Simulation summary

Crystal	Space group	System	experiment	Theory	Calculated widest gap near the Fermi level [eV]	Calculated gap between filled and empty levels [eV]
1T-PtS2	P-3m1	Pd substituting for Pt, 5.56% Pd	undoped PtS2 (P-3m1): band gap 0.95 eV	DFT (LDA)	0.360	0.360